formula  method  remark  thermodynamic threshold energy at 0 K [eV]
H⁻ production by DEA to gas-phase SiH(CF3) with Si(CF3) as the neutral fragment  PBE0-D3(BJ)//ωB97X-D3(BJ)  not checked against measurements  2.52
gas-phase dissociative attachment (e + SbCl2(NCO) → NCO + SbCl2⁻)  PBE0-D3(BJ)//ωB97X-D3(BJ)  not checked against measurements; a ground state's spin is unsure  1.53